When an unsupported (110) nanosheet comprising 8 cationic layers of orthorhombic Pca21-HfO<sub>2</sub> (polar along c, each face carrying 5 H<sub>2</sub>O per 36 Å² surface cell) is calculated with PBEsol on r2SCAN+rVV10 geometries (remark: not checked against measurements), the energy relative to the bulk monoclinic (P21/c) phase and free H2O at 0 K is -226.5 meV per cation and the energy of the crystal that it was cut from relative to the bulk monoclinic (P21/c) phase is 60.0 meV per cation.
We ran one-shot HSE06 on r2SCAN+rVV10 orbitals and geometries on a freestanding Hf<sub>0.5</sub>Zr<sub>0.5</sub>O<sub>2</sub> membrane with (111) faces and 5 cation layers, derived from the monoclinic P21/c polymorph (interleaved Hf and Zr planes, top and bottom surfaces each with 6 H<sub>2</sub>O adsorbed per 49 Å² cell) (remark: not checked against measurements) and found that its energy relative to the bulk monoclinic (P21/c) phase and free H2O at 0 K is -133.3 meV per cation.